Within r²SCAN+U, at the ground state's structure, barium yttrium tantalate (Ba2YTaO6) (Fm-3m, #225) is found to have an estimated depth of the Eu²⁺ 5d level below the conduction band minimum of 0.13 eV.